pristine TiC(100), ordered monolayer of the carboxylic acid C9H18O2 (R-COOH → RCOO* + ½ H2, R = octyl) | optB88-vdW on rev-vdW-DF2 geometries (remark: not checked against measurements; a small difference, which magnifies errors) | differential reaction energy per molecule from 3.57 to 4.29 molecules/nm² (negative = favorable): -2.1 eV | differential reaction energy per molecule from 4.29 to 5.36 molecules/nm² (negative = favorable): -1.7 eV
bare Co(0001) substrate, ordered monolayer of the carboxylic acid C8H8O2 (R-COOH → RCOO* + ½ H2, R = benzyl) | BEEF-vdW on rev-vdW-DF2 geometries (remark: not checked against measurements; a small difference, which magnifies errors) | differential reaction energy per molecule from 3.17 to 3.81 molecules/nm² (negative = favorable): -1.0 eV | differential reaction energy per molecule from 3.81 to 4.76 molecules/nm² (negative = favorable): -0.3 eV
uncoated rutile-phase SnO2(110), ordered monolayer of the carboxylic acid C12H25NO2 (R-COOH → RCOO* + H*, R = 11-aminoundecyl, H* on a surface anion) | optB88-vdW on rev-vdW-DF2 geometries (remark: not checked against measurements; sensitive to the slab's thickness; a small difference, which magnifies errors; at one density or more, not every molecule is bonded to the surface; at one density or more, protons moved, so the layer isn't quite the equation's product) | differential reaction energy per molecule from 3.11 to 4.66 molecules/nm² (negative = favorable): -2.4 eV
bare Au(111) substrate, ordered monolayer of the carboxylic acid C13H23F3O2 (R-COOH → RCOO* + ½ H2, R = 12,12,12-trifluorododecyl) | optB88-vdW on rev-vdW-DF2 geometries (remark: not checked against measurements; without the herringbone reconstruction; a small difference, which magnifies errors) | differential reaction energy per molecule from 3.43 to 3.92 molecules/nm² (negative = favorable): -0.9 eV | differential reaction energy per molecule from 3.92 to 4.58 molecules/nm² (negative = favorable): -1.9 eV
pristine AlN(10-10), ordered monolayer of the sulfonic acid C4H10O3S (R-SO3H → RSO3* + H*, R = butyl, H* on a surface anion) | BEEF-vdW on rev-vdW-DF2 geometries (remark: not checked against measurements; a small difference, which magnifies errors) | differential reaction energy per molecule from 2.59 to 3.24 molecules/nm² (negative = favorable): -5.1 eV | differential reaction energy per molecule from 3.24 to 4.32 molecules/nm² (negative = favorable): -2.5 eV
uncoated rutile-phase TiO2(110), ordered monolayer of the amine C6H7N (R-NH2 → RNH2*, R = phenyl) | BEEF-vdW on rev-vdW-DF2 geometries (remark: not checked against measurements; sensitive to the slab's thickness; a small difference, which magnifies errors) | differential reaction energy per molecule from 2.61 to 3.49 molecules/nm² (negative = favorable): -0.5 eV
bare (010) facet of the β polymorph of Ga2O3, ordered monolayer of the phosphonic acid C18H39O3P (R-PO(OH)2 → RPO3H* + H*, R = octadecyl, H* on a surface anion) | r²SCAN+rVV10 on rev-vdW-DF2 geometries (remark: not checked against measurements; the uncoated surface has a lower, rebuilt form; a small difference, which magnifies errors; at one density or more, protons moved, so the layer isn't quite the equation's product; at one density or more, includes a rearrangement of the surface) | differential reaction energy per molecule from 1.46 to 2.91 molecules/nm² (negative = favorable): -5.3 eV | differential reaction energy per molecule from 2.91 to 4.37 molecules/nm² (negative = favorable): -3.8 eV
OH-terminated α-quartz SiO2(0001) with 9.7 geminal OH groups per nm², ordered monolayer of the silanetriol C6H3F5O3Si (O-H* + R-Si(OH)3 → O-Si(OH)2R* + H2O, R = pentafluorophenyl) | BEEF-vdW on rev-vdW-DF2 geometries (remark: not checked against measurements; the silanes aren't cross-linked; a small difference, which magnifies errors; at one density or more, includes a rearrangement of the surface) | differential reaction energy per molecule from 2.44 to 3.25 molecules/nm² (negative = favorable): 0.3 eV
bare Pt(111) substrate, ordered monolayer of the phosphonic acid C11H26NO3P (R-PO(OH)2 → RPO3H* + ½ H2, R = 11-aminoundecyl) | optB88-vdW on rev-vdW-DF2 geometries (remark: not checked against measurements; a small difference, which magnifies errors) | differential reaction energy per molecule from 3.75 to 4.28 molecules/nm² (negative = favorable): -1.7 eV
pristine RuAl(110), ordered monolayer of the thiol C18H38S (R-SH → RS* + ½ H2, R = octadecyl) | optB88-vdW on rev-vdW-DF2 geometries (remark: not checked against measurements; r2SCAN+rVV10's magnetism here may be an artefact; a small difference, which magnifies errors) | differential reaction energy per molecule from 3.19 to 3.99 molecules/nm² (negative = favorable): -4.4 eV | differential reaction energy per molecule from 3.99 to 5.32 molecules/nm² (negative = favorable): -3.3 eV
bare Rh(111) substrate, ordered monolayer of the phosphonic acid C12H27O3P (R-PO(OH)2 → RPO3* + H2, R = dodecyl) | rev-vdW-DF2 (remark: not checked against measurements; a small difference, which magnifies errors) | differential reaction energy per molecule from 3.22 to 4.02 molecules/nm² (negative = favorable): -2.0 eV | differential reaction energy per molecule from 4.02 to 4.60 molecules/nm² (negative = favorable): -1.3 eV
uncoated rutile-phase GeO2(110), ordered monolayer of the carboxylic acid C5H10O2 (R-COOH → RCOO* + H*, R = butyl, H* on a surface anion) | optB88-vdW on rev-vdW-DF2 geometries (remark: not checked against measurements; sensitive to the slab's thickness; a small difference, which magnifies errors; at one density or more, protons moved, so the layer isn't quite the equation's product) | differential reaction energy per molecule from 3.74 to 4.20 molecules/nm² (negative = favorable): -1.0 eV
OH-terminated α-Al2O3(0001) with a bridging OH density of 15.3 nm⁻², ordered monolayer of the silanetriol C11H24O3Si (O-H* + R-Si(OH)3 → O-Si(OH)2R* + H2O, R = undec-10-enyl) | BEEF-vdW on rev-vdW-DF2 geometries (remark: not checked against measurements; the silanes aren't cross-linked; a small difference, which magnifies errors) | differential reaction energy per molecule from 3.41 to 5.11 molecules/nm² (negative = favorable): 0.6 eV
pristine TiN(100), ordered monolayer of the carboxylic acid C19H38O2 (R-COOH → RCOO* + ½ H2, R = octadecyl) | BEEF-vdW on rev-vdW-DF2 geometries (remark: not checked against measurements; a small difference, which magnifies errors) | differential reaction energy per molecule from 3.20 to 3.74 molecules/nm² (negative = favorable): -4.4 eV | differential reaction energy per molecule from 3.74 to 4.48 molecules/nm² (negative = favorable): -3.6 eV
bare Ti(0001) substrate, ordered monolayer of the phosphonic acid C8H19O3P (R-PO(OH)2 → RPO3H* + ½ H2, R = octyl) | BEEF-vdW on rev-vdW-DF2 geometries (remark: not checked against measurements; r2SCAN+rVV10's magnetism here may be an artefact; a small difference, which magnifies errors; at one density or more, without spin, though the layer may be magnetic; at one density or more, a packing with broken molecules is lower, so the layer may not last) | differential reaction energy per molecule from 3.85 to 4.49 molecules/nm² (negative = favorable): -3.8 eV
bare Ir(111) substrate, ordered monolayer of the phosphonic acid C18H39O3P (R-PO(OH)2 → RPO3* + H2, R = octadecyl) | r²SCAN+rVV10 on rev-vdW-DF2 geometries (remark: not checked against measurements; a thicker slab probably binds a little more strongly; a small difference, which magnifies errors) | differential reaction energy per molecule from 3.93 to 4.49 molecules/nm² (negative = favorable): -3.4 eV | differential reaction energy per molecule from 4.49 to 5.24 molecules/nm² (negative = favorable): -1.4 eV
pristine (10-10) surface of wurtzite ZnO, ordered monolayer of the phosphonic acid C6H7O3P (R-PO(OH)2 → RPO3H* + H*, R = phenyl, H* on a surface anion) | r²SCAN+rVV10 on rev-vdW-DF2 geometries (remark: not checked against measurements; a small difference, which magnifies errors; at one density or more, protons moved, so the layer isn't quite the equation's product) | differential reaction energy per molecule from 2.39 to 2.98 molecules/nm² (negative = favorable): -3.6 eV | differential reaction energy per molecule from 2.98 to 3.98 molecules/nm² (negative = favorable): -2.6 eV
bare Ni(111) substrate, ordered monolayer of the thiol C11H22S (R-SH → RS* + ½ H2, R = undec-10-enyl) | r²SCAN+rVV10 on rev-vdW-DF2 geometries (remark: not checked against measurements; a small difference, which magnifies errors) | differential reaction energy per molecule from 3.85 to 4.81 molecules/nm² (negative = favorable): -2.5 eV | differential reaction energy per molecule from 4.81 to 5.50 molecules/nm² (negative = favorable): -3.0 eV
bare θ-TaN(0001), ending in Ta, ordered monolayer of the thiol C18H38S (R-SH → RS* + ½ H2, R = octadecyl) | rev-vdW-DF2 (remark: not checked against measurements; the uncoated surface has a lower, rebuilt form; a small difference, which magnifies errors) | differential reaction energy per molecule from 3.84 to 4.48 molecules/nm² (negative = favorable): -4.4 eV | differential reaction energy per molecule from 4.48 to 5.38 molecules/nm² (negative = favorable): -2.7 eV
bare Ru(0001), ordered monolayer of the phosphonic acid C10H6F17O3P (R-PO(OH)2 → RPO3H* + ½ H2, R = 1H,1H,2H,2H-perfluorodecyl) | rev-vdW-DF2 (remark: not checked against measurements; a small difference, which magnifies errors) | differential reaction energy per molecule from 2.27 to 2.65 molecules/nm² (negative = favorable): -3.8 eV | differential reaction energy per molecule from 2.65 to 3.17 molecules/nm² (negative = favorable): -3.6 eV
bare W(110) substrate, ordered monolayer of the phosphonic acid C18H39O3P (R-PO(OH)2 → RPO3H* + ½ H2, R = octadecyl) | rev-vdW-DF2 (remark: not checked against measurements; a small difference, which magnifies errors) | differential reaction energy per molecule from 3.54 to 4.04 molecules/nm² (negative = favorable): -4.7 eV | differential reaction energy per molecule from 4.04 to 4.72 molecules/nm² (negative = favorable): -5.0 eV
pristine MgO(100), ordered monolayer of the amine C18H39N (R-NH2 → RNH2*, R = octadecyl) | optB88-vdW on rev-vdW-DF2 geometries (remark: not checked against measurements; a small difference, which magnifies errors) | differential reaction energy per molecule from 3.25 to 3.79 molecules/nm² (negative = favorable): -2.8 eV | differential reaction energy per molecule from 3.79 to 4.55 molecules/nm² (negative = favorable): -3.0 eV
bare RuO2(110), ordered monolayer of C6H6O (R-OH → RO* + H*, R = phenyl, H* on a surface anion) | optB88-vdW on rev-vdW-DF2 geometries (remark: not checked against measurements; r2SCAN+rVV10's magnetism here may be an artefact; a small difference, which magnifies errors; at one density or more, without spin, though the layer may be magnetic) | differential reaction energy per molecule from 2.55 to 3.40 molecules/nm² (negative = favorable): -1.2 eV | differential reaction energy per molecule from 3.40 to 5.10 molecules/nm² (negative = favorable): -1.3 eV
unmodified ZrO2(-111) in the monoclinic phase, ordered monolayer of the sulfonic acid C10H5F17O3S (R-SO3H → RSO3* + H*, R = 1H,1H,2H,2H-perfluorodecyl, H* on a surface anion) | r²SCAN+rVV10 on rev-vdW-DF2 geometries (remark: not checked against measurements; a small difference, which magnifies errors) | differential reaction energy per molecule from 2.25 to 3.38 molecules/nm² (negative = favorable): -3.2 eV
bare ZrN(100), ordered monolayer of the thiol C10H5F17S (R-SH → RS* + ½ H2, R = 1H,1H,2H,2H-perfluorodecyl) | r²SCAN+rVV10 on rev-vdW-DF2 geometries (remark: not checked against measurements; a small difference, which magnifies errors) | differential reaction energy per molecule from 2.73 to 3.18 molecules/nm² (negative = favorable): -2.0 eV | differential reaction energy per molecule from 3.18 to 3.82 molecules/nm² (negative = favorable): -2.7 eV
pristine GaN(10-10), ordered monolayer of the carboxylic acid C5H10O2 (R-COOH → RCOO* + H*, R = butyl, H* on a surface anion) | BEEF-vdW on rev-vdW-DF2 geometries (remark: not checked against measurements; a small difference, which magnifies errors) | differential reaction energy per molecule from 2.43 to 3.04 molecules/nm² (negative = favorable): -3.3 eV | differential reaction energy per molecule from 3.04 to 4.06 molecules/nm² (negative = favorable): -2.3 eV
bare Cu(110) substrate, ordered monolayer of the amine C6H7N (R-NH2 → RNH2*, R = phenyl) | optB88-vdW on rev-vdW-DF2 geometries (remark: not checked against measurements; a thicker slab binds a little more weakly; a small difference, which magnifies errors) | differential reaction energy per molecule from 3.19 to 3.72 molecules/nm² (negative = favorable): -1.2 eV | differential reaction energy per molecule from 3.72 to 4.46 molecules/nm² (negative = favorable): -0.8 eV
unmodified WO3(001) in the monoclinic phase, ordered monolayer of the phosphonic acid C6H6F9O3P (R-PO(OH)2 → RPO3H* + H*, R = 1H,1H,2H,2H-perfluorohexyl, H* on a surface anion) | optB88-vdW on rev-vdW-DF2 geometries (remark: not checked against measurements; a small difference, which magnifies errors; at one density or more, protons moved, so the layer isn't quite the equation's product) | differential reaction energy per molecule from 1.84 to 3.69 molecules/nm² (negative = favorable): -2.7 eV
bare Nb(110) substrate, ordered monolayer of the thiol C6H6S (R-SH → RS* + ½ H2, R = phenyl) | optB88-vdW on rev-vdW-DF2 geometries (remark: not checked against measurements; a small difference, which magnifies errors; at one density or more, a ring has leant over, and binds through its carbons) | differential reaction energy per molecule from 3.72 to 4.34 molecules/nm² (negative = favorable): -2.4 eV
bare Al(111), ordered monolayer of the carboxylic acid C13H23F3O2 (R-COOH → RCOO* + ½ H2, R = 12,12,12-trifluorododecyl) | optB88-vdW on rev-vdW-DF2 geometries (remark: not checked against measurements; a thicker slab binds a little more weakly; a small difference, which magnifies errors) | differential reaction energy per molecule from 3.63 to 4.15 molecules/nm² (negative = favorable): -3.4 eV | differential reaction energy per molecule from 4.15 to 4.84 molecules/nm² (negative = favorable): -3.1 eV
bare Pd(111) substrate, ordered monolayer of the thiol C6H6S (R-SH → RS* + ½ H2, R = phenyl) | optB88-vdW on rev-vdW-DF2 geometries (remark: not checked against measurements; r2SCAN+rVV10's magnetism here may be an artefact; a small difference, which magnifies errors) | differential reaction energy per molecule from 3.81 to 4.36 molecules/nm² (negative = favorable): -0.8 eV | differential reaction energy per molecule from 4.36 to 5.09 molecules/nm² (negative = favorable): -0.8 eV
bare Ag(111) substrate, ordered monolayer of the thiol C6HF5S (R-SH → RS* + ½ H2, R = pentafluorophenyl) | r²SCAN+rVV10 on rev-vdW-DF2 geometries (remark: not checked against measurements; without the metal adatoms that real thiolates bind; a small difference, which magnifies errors) | differential reaction energy per molecule from 2.78 to 3.47 molecules/nm² (negative = favorable): -1.4 eV | differential reaction energy per molecule from 3.47 to 3.97 molecules/nm² (negative = favorable): -0.7 eV